First-principles data

When an In atom (neighbours O at 2.08, 2.12, 2.15, 2.18 and 2.33 Å; nearest metal Zn at 3.05 Å) in a-InGaZnO (In:Ga:Zn = 10:1:1) (no defects, quench #1) is calculated with r²SCAN ΔSCF (remark: not checked against measurements; a learned potential made the glass), the core-electron binding energy shift ΔCEBE of In 3d from the In mean in the defect-free film is 0.32 eV.

When a C atom (in C5H5Mg; bonded to H and 2 C) of reacted MgCp2 (split into C5H5Mg (on O and Zn) and C5H5 (on In)) on bare a-InGaZnO4 (at a coverage of 0.86/nm²) is calculated with r²SCAN ΔSCF on r²SCAN+rVV10 geometries (remark: not checked against measurements; one small patch, and a learned potential made the glass; other products may be lower), the C 1s core-level shift (CLS) referenced to the C atom with H, 2 C and Mg neighbors in an isolated MgCp2 molecule is -0.11 eV, the initial-state part of the C 1s shift (relative to C bonded to H, 2 C and Mg in gaseous MgCp2) is 1.19 eV and the final-state (screening) part of the C 1s shift (relative to C bonded to H, 2 C and Mg in gaseous MgCp2) is -1.30 eV.

When dissolved Pt in NiSi (Pnma) (rich limits set by the pure elements or spontaneous vacancies, ignoring other compounds) is calculated with RPBE on r²SCAN geometries (remark: not checked against measurements), the Q_int (equilibrium, Ni-rich, from the most stable site) is 3.24 eV and the Q_int (equilibrium, Si-rich, from the most stable site) is 4.16 eV.

When an N atom (in C2H7NSi; bonded to 2 C and Si, and to Al of the surface) of reacted SiH3(NMe2) (split into C2H7NSi (on Al and Ru) and 2 × H (on Ru)) on bare RuAl(110) (coverage 1.00 per nm²) is calculated with PBEsol ΔSCF on r²SCAN+rVV10 geometries (remark: its lab check passed, but had no case like this; other products may be lower), the N 1s core-level binding energy (CLBE, Fermi-level reference, aligned to one measured peak) is 398.61 eV.

When the reaction Ru(tmm)(CO)3 → Ru(tmm)(CO)2* + CO* (Ru(tmm)(CO)3 = tricarbonyl(trimethylenemethane)ruthenium) at a full inhibitor layer of HCOOH (bound by HCOOH → CHO2* + ½ H2; 7.6 per nm²), less one molecule per cell, on clean (0001) surface of ruthenium (1.57 nm² periodic slab, gas held at 10 Pa) is calculated with transition-state theory on rev-vdW-DF2//r²SCAN+rVV10 (remark: not checked against measurements; from a constrained structure, not a true saddle; the inhibitors move aside, over an unknown barrier; the top may be a constrained point on the way into the layer; with estimated vibrations), the Arrhenius E_a of the reaction from the adsorbed state at 250 °C is 0.81 eV, the base-10 logarithm of the unimolecular rate constant from the adsorbed state in s⁻¹ at 250 °C is 4.9, the decadic logarithm of the reverse reaction rate constant, k in s⁻¹, at 250 °C is 8.6 and the log10 of forward reaction events per site per second at 250 °C, disregarding the reverse reaction is -3.7.

When dinickel germanide (Ni2Ge) (P6_3/mmc) (r2SCAN-relaxed structure) is calculated with LAK (remark: the lattice has imaginary phonons at 295 K in one or more functionals), the ballistic conductance per unit area across the (0001) plane is 0.786 ×10¹⁵ S/m², the ballistic conductance per unit area across the (10-10) plane is 0.939 ×10¹⁵ S/m², the ballistic conductance per unit area across the (11-20) plane is 0.919 ×10¹⁵ S/m² and the ballistic conductance per unit area across the (10-11) plane is 0.887 ×10¹⁵ S/m².

We ran LAK on r²SCAN geometries on a Zn atom (bonded to 4 O; 3.78 Å from the defect) at an O vacancy holding one H (charge -1; as H on metal; the missing O was bonded to 1 In, 2 Ga and 1 Zn; nearest metals Ga at 1.6 Å, In at 1.8 Å, Ga at 2.1 Å, Zn at 2.6 Å and Zn at 3.6 Å) in amorphous In-Ga-Zn oxide (In:Ga:Zn = 1:2:1) (remark: such values missed their lab check; a learned potential made the glass; metals trap two of the electrons, and in HSE06 such forms are almost never as stable as charge +1) and found that its ⁶⁷Zn C_Q is -23.2 MHz.

When a Cl atom (no bond to the surface; accepting an H bond from N, accepting 2 H bonds from O) of reacted HCl (split into Cl (with no bond to the surface) and H (on O)) on OH/H-terminated AlN(10-10) (one OH on each top-layer Al, one H on each top-layer N) (at a coverage of 1.08/nm²) is calculated with r²SCAN on r²SCAN+rVV10 geometries (remark: the surface is metastable, as it has a lower form; other products may be lower), the ground-state q_Bader(Cl) is -0.73 e, the Bader atomic charge q(Cl) in the core-hole final state, hole charge counted is 0.05 e and the adsorbate's uptake of Bader electrons in response to core ionisation (overstates the charge transfer) is 0.21.

We ran PBE0-D3(BJ) on gaseous CH3CH(CH3)NCH2 and found that its minimum C-H distance is 1.090 angstrom, its length of the longest C-H bond is 1.10 angstrom, its minimum C-N distance is 1.260 angstrom, its length of the longest C-N bond is 1.45 angstrom and its C-C distance is 1.52 Å.

When a pair made of a vacant O site and C at the N position (Va(O)–C(N)) in disilicon dinitride oxide (Si2N2O) (Cmc2_1) (charge +2, spin 1/2, about C1 symmetry, nucleus: Si with 1 O at 1.62 Å and 3 N at 1.71 to 1.74 Å, 4.46 Å from the atom with the most spin) is calculated with PBEsol on HSE06 geometries (remark: the isotropic part lacks core polarization), the ²⁹Si isotropic hf coupling (A_xx + A_yy + A_zz)/3 is -6.28 MHz and the axial component b of the ²⁹Si hyperfine tensor (A∥ = a + 2b) is -0.85 MHz.

When thermal ALD of Al3Ti on Al-terminated Al3Ti(110) using TiCl4 and then Al(C2H5)3 (doses: 10 Pa for 2 s then 100 Pa for 10 s, with 5 s purges) is calculated with a mean-field microkinetic model on optB88-vdW//rev-vdW-DF2 (worse than guessing on published processes) (remark: this model missed its lab check; saturation is unsure, as dense layers rebuild the surface; no growth of Al3Ti, with solid TiC favoured; that may be false, as this functional puts deposition too far uphill; not yet steady), the net Al deposition per ALD cycle at 100 °C is 0.00 atoms/nm² and the net Ti deposition per ALD cycle at 100 °C is 0.010 atoms/nm².

When Nb at the Ga position (Nb(Ga)) in gallium monoarsenide (GaAs) is calculated with DFT (r2SCAN), the Bader charge on Nb for defect charge state q = +1 is 1.36 e and the Bader charge on Nb for defect charge state q = 0 is 1.22 e.